{"formula": "MeOH adsorbed on Co(0001), with a full layer of H in fcc hollows", "case": "intact molecule, surface coverage 1.19 nm^-2", "xc": "r2SCAN+rVV10", "net Bader charge on the adsorbate [e]": 0.00, "work function change on adsorption [eV]": -0.35, "magnitude of the adsorbate's Hirshfeld spin moment [μB]": 0.01}
{"formula": "BH3(ads) on B-precovered Rh(111) with an B areal density of 23.8 × 10^14 cm⁻²", "case": "supercell area of 1.01 nm²", "xc": "rev-vdW-DF2", "remark": "the surface itself rearranges; the layer rearranges into a lower form than its reference; an adsorbed state may be short-lived; the layer has a lower arrangement that the search missed", "net Bader charge on the adsorbate [e]": -0.33, "work function change on adsorption [eV]": 0.18, "highest harmonic wavenumber of the adsorbate [cm-1]": 2534}